Computed values

Formula  System  Functional  Remark  Result
amorphous In-Zn oxide (In:Zn = 1:1)  O atom (bonded to 3 In and 1 Zn; 3.13 Å from the defect) at an O vacancy with one H 4.1 Å away (charge -1; as H on metal; the missing O was bonded to 2 In and 2 Zn; the metals nearest to the vacant site are Zn at 1.6 Å, In at 1.8 Å, In at 2.5 Å, In at 3.1 Å and Zn at 3.3 Å)  r2SCAN meta-GGA  such values missed their lab check; a learned potential made the glass; metals trap two of the electrons, and in HSE06 such forms are almost never as stable as charge +1  nuclear quadrupole coupling constant C_Q of ¹⁷O -3.94 MHz; electric field gradient asymmetry parameter 0.80
a-InGaZnO (In:Ga:Zn = 1:1:4)  Zn atom (bonded to 4 O at 1.91 to 2.14 Å), quenched sample no. 6, free of defects  HSE06 on r2SCAN geometries  such values missed their lab check; a learned potential made the glass  zinc-67 quadrupolar coupling C_Q -22.7 MHz